DFT results

Task: estimate the B3LYP-D4/C-PCM with 12 explicit outer waters result for Ga(OH)(H2O)5²⁺ (aq) (octahedral, S = 0) (remark: a structure keeps a stray imaginary mode).
Answer: mean bond length from Ga to hydroxide 1.910 Å, mean bond length from Ga to water 2.029 Å, mean number of hydrogen bonds donated to the outer waters 10 and mean number of hydrogen bonds accepted from the outer waters 4